Crystal, Space group, Theory, Vibrational Helmholtz free energy at 50 K [meV per atom], Vibrational Helmholtz free energy at 100 K [meV per atom], Vibrational Helmholtz free energy at 200 K [meV per atom], Vibrational Helmholtz free energy at 298 K [meV per atom], Vibrational Helmholtz free energy at 600 K [meV per atom], Vibrational Helmholtz free energy at 1000 K [meV per atom]
LuTiO3 perovskite, -, r²SCAN+U, 62, 60, 51, 34, -56, -231
Sr5As2OSe, Cmc2_1, r²SCAN+rVV10, 25, 20, -4, -39, -190, -449
CuMoF6, P-1, r²SCAN+U, 52, 50, 37, 16, -88, -283
Sr2SnSbAs, P21/m, r²SCAN+rVV10, 19, 12, -16, -56, -223, -504
Zr2V3Ru, P6_3/mmc, r2SCAN, 35, 32, 17, -8, -129, -349
YH2Br, P-3m1, r²SCAN+rVV10, 106, 104, 93, 76, -4, -159
MnSe2O5, C2/c, r²SCAN+U, 62, 59, 46, 25, -76, -265
Sc3Ni4Si4, Immm, r2SCAN, 46, 44, 33, 13, -90, -285
Na8UO6, R-3, r²SCAN+rVV10, 47, 45, 34, 12, -92, -289
BiIn2TaO8, Cmmm, r2SCAN, 62, 61, 50, 32, -61, -239
Bi8Se9, R-3m, r²SCAN+rVV10, 16, 8, -23, -67, -244, -539
K4BaSi3O9, Ama2, r2SCAN, 69, 67, 53, 32, -67, -253
half-Heusler TiIrSb, F-43m, r2SCAN, 33, 30, 13, -14, -141, -369
claudetite (As2O3), -, r²SCAN+rVV10, 66, 63, 51, 31, -65, -247
tetragonal YOCl, P4/nmm, r2SCAN, 48, 46, 33, 10, -98, -299
TlAgI2, I4/mcm, r²SCAN+rVV10, 8, -6, -49, -104, -318, -662
Mn2Hf3S8, C2/m, r2SCAN, 37, 33, 16, -11, -136, -361
ScIn(AsO4)2, I-4m2, r2SCAN, 75, 73, 65, 50, -32, -195
Mg3Si9B36C, R3m, r2SCAN, 113, 113, 109, 102, 53, -61
Ag2CdSiTeS3, Cm, r2SCAN, 32, 26, 2, -32, -179, -433
SrPdZn, Pnma, r2SCAN, 19, 12, -16, -55, -221, -502
BaVSi2O7, Cmcm, r²SCAN+U, 86, 84, 76, 61, -16, -171
CuCrHfS4, Cm, r2SCAN, 40, 36, 21, -4, -124, -340
NaCu(SO4)F, C2/c, r2SCAN, 78, 76, 64, 46, -44, -217
Li8PtO6, R-3, r2SCAN, 78, 78, 72, 61, -7, -152
cubic perovskite SrSiO3, -, r2SCAN, 75, 75, 69, 57, -15, -164
Y5ScN6, C2/m, r2SCAN, 56, 55, 46, 28, -63, -242
Ca5SeS4, C2/m, r2SCAN, 35, 33, 18, -7, -128, -347
Ba2Ca2BiAsO, I4mm, r²SCAN+rVV10, 26, 20, -4, -39, -189, -448
BaSrMgSb2, Cmc21, r²SCAN+rVV10, 21, 14, -13, -52, -216, -492
NiCoF4, Cmmm, r²SCAN+U, 52, 50, 40, 21, -77, -265
SrNb4O6, P4/mmm, r2SCAN, 59, 57, 46, 28, -67, -249